cubic HgNi3O4 in Pm-3n, No. 223 by r2SCAN -> V/N 10.2 A^3/atom
monoclinic Zn3CuO4 in C2/m, No. 12 by LDA -> V/N 9.4 A^3/atom
triclinic Ni2FeAs2O9 in P1, No. 1 by PBE+U -> V/N 14.2 A^3/atom
Cd6S3SeTe2 in P3m1 by PET-MAD-S 1.6 (machine-learned potential) -> V/N 29.0 A^3/atom
trigonal WSSe in P-3m1, No. 164, +2% biaxial strain in the (0001) plane by PET-MAD-S 1.6+D3(BJ) (machine-learned potential) -> V/N 19.9 A^3/atom
In3GaSe4 in I422 by PBEsol -> V/N 25.4 A^3/atom
monoclinic ordered Sn0.125Si0.875 in Pm, No. 6, -0.5% biaxial strain in the (001) plane by PBEsol -> V/N 21.4 A^3/atom
γ-AlTi in P4/mmm, No. 123 by SevenNet-l3i5 (machine-learned potential) -> V/N 16.2 A^3/atom